Within LDA, the (110) surface of MgYAu2 in P4/mmm (9.6 Å film) is found to have a computed band gap of 0.00 eV.
Within HSE06, a (001) slab of NbNi2 intermetallic (roughly 11 angstroms thick, using the ordered phase's crystallographic axes, outermost niobium atoms replaced by vanadium) is found to have a computed band gap of 0.00 eV.
Within HSE06, Hf2Ni2AlAs (hafnium nickel aluminum arsenide) in I-42d, no. 122 is found to have a computed band gap of 0.71 eV.
The (10-10) facet of La3RhNi2Sn3 intermetallic in P-62m, no. 189 (slab thickness = 19.2 Å) was studied in HISS, where its computed band gap equals 0.00 eV.